Calculated properties

| compound | symmetry | functional | result |
|---|---|---|---|
| trigonal Cu$_2$LuBaGe$_2$ | P-3m1, no. 164 | DFT (r2SCAN) | density ρ 7.521 g/cm3; average nearest-neighbor distance 2.722 angstrom; cell length a 4.322 angstrom; cell length c 7.979 angstrom; average of the 12 shortest interatomic distances from the Lu site 2.904 angstrom |
| monoclinic Sb$_3$GaS$_4$Te$_2$ | Cm, no. 8 | rVV10 | density ρ 4.946 g/cm3; average nearest-neighbor distance 2.636 angstrom; cell length a 19.42 angstrom; unit-cell parameter b 4.060 angstrom; cell length c 6.981 angstrom; conventional unit-cell parameter β 93.22 degrees |
| Ba2Y2Ag2S2Te3Se | Cm | DFT (PBEsol) | density ρ 6.080 g/cm3; average nearest-neighbor distance 2.744 angstrom; cell length a 14.40 angstrom; unit-cell parameter b 4.295 angstrom; cell length c 10.55 angstrom; conventional unit-cell parameter β 90.10 degrees |
| trigonal Cu$_2$Ca$_3$ | P-3m1, no. 164 | DFT (r2SCAN) | density ρ 3.080 g/cm3; average nearest-neighbor distance 2.987 angstrom; cell length a 5.017 angstrom; cell length c 6.118 angstrom; average of the 11 shortest interatomic distances from the Cu site 3.171 angstrom |